* ScAl7N8 (Cm), Fe on Al's site, an ordered alloy, on the 2a site with 4 N neighbours at a mean 1.91 Å: r²SCAN iron Bader net charge at a total defect charge of +3 1.56 e, iron Bader net charge at a total defect charge of +2 1.55 e, iron Bader net charge at a total defect charge of +1 1.54 e, iron Bader net charge at a total defect charge of 0 1.51 e, iron Bader net charge at a total defect charge of -1 1.16 e, iron Bader net charge at a total defect charge of -2 0.70 e
* gallium antimonide, substitutional Fe impurity at the Ga site: r2SCAN+rVV10 (remark: this charge state isn't settled) iron Bader net charge at a total defect charge of 0 0.55 e